DFT results

formula; space group; functional; result
Rb2CdCr2O8·2H2O; #2; r2SCAN meta-GGA; "electric field gradient (EFG) Vzz at cadmium nuclei 0.96 ×10²¹ V/m²; (Vxx − Vyy)/Vzz at the Cd site 0.45"
PbTi3O7; P21/m; r2SCAN meta-GGA; "electric field gradient (EFG) Vzz at lead nuclei 15.4 ×10²¹ V/m²; (Vxx − Vyy)/Vzz at the Pb site 0.92"
Sc3CrAl3Ge2; #189; r2SCAN meta-GGA; "electric field gradient (EFG) Vzz at scandium nuclei 0.52 ×10²¹ V/m²; (Vxx − Vyy)/Vzz at the Sc site 0.71; Sc quadrupolar coupling magnitude 2.77 MHz; highest NQR transition frequency for Sc 0.563 MHz; electric field gradient (EFG) Vzz at chromium nuclei -2.43 ×10²¹ V/m²; (Vxx − Vyy)/Vzz at the Cr site 0.13"
SnVS2; R-3m; r2SCAN meta-GGA; "electric field gradient (EFG) Vzz at sulfur nuclei 3.44 ×10²¹ V/m²; (Vxx − Vyy)/Vzz at the S site 0.32; S quadrupolar coupling magnitude 5.78 MHz; highest NQR transition frequency for S 2.94 MHz"
K4FeP2S8; P-1; r2SCAN+rVV10; "electric field gradient (EFG) Vzz at iron nuclei 4.92 ×10²¹ V/m²; (Vxx − Vyy)/Vzz at the Fe site 0.24; electric field gradient (EFG) Vzz at phosphorus nuclei 2.23 ×10²¹ V/m²; (Vxx − Vyy)/Vzz at the P site 0.93"
ScZrSi; #189; r2SCAN meta-GGA; "electric field gradient (EFG) Vzz at scandium nuclei -1.16 ×10²¹ V/m²; (Vxx − Vyy)/Vzz at the Sc site 0.19; Sc quadrupolar coupling magnitude 6.16 MHz; highest NQR transition frequency for Sc 1.31 MHz; electric field gradient (EFG) Vzz at zirconium nuclei 1.28 ×10²¹ V/m²; (Vxx − Vyy)/Vzz at the Zr site 0.66"
CsLi2BaCl5; P4/mmm; r2SCAN+rVV10; "electric field gradient (EFG) Vzz at cesium nuclei 4.82 ×10²¹ V/m²; (Vxx − Vyy)/Vzz at the Cs site 0.00; Cs quadrupolar coupling magnitude 0.400 MHz; highest NQR transition frequency for Cs 0.086 MHz; electric field gradient (EFG) Vzz at lithium nuclei 0.007 ×10²¹ V/m²; (Vxx − Vyy)/Vzz at the Li site 0.00"
ScMn2Sn2; #139; r2SCAN meta-GGA; "electric field gradient (EFG) Vzz at scandium nuclei -0.34 ×10²¹ V/m²; (Vxx − Vyy)/Vzz at the Sc site 0.00; Sc quadrupolar coupling magnitude 1.82 MHz; highest NQR transition frequency for Sc 0.390 MHz; electric field gradient (EFG) Vzz at manganese nuclei -0.43 ×10²¹ V/m²; (Vxx − Vyy)/Vzz at the Mn site 0.00"